crystal	system	functional	partial charge on Cd from IAO population analysis [e]	intrinsic atomic orbital charge on the ethylenediamine ligand [e]	partial charge on the hydroxide ligand from intrinsic atomic orbital analysis [e]	average IAO charge per water ligand [e]	net atomic charge of the most positive H from IAO population analysis [e]
aqueous [Cd(C2H8N2)(OH)(H2O)2]⁺	distorted trigonal bipyramidal, singlet, ligand bound by 2 amine N; ligand, in any protonation state: ethylenediamine	ωB97M-V/SMD//B3LYP-D4 with no outer waters	1.52	0.22	-0.82	0.04	0.428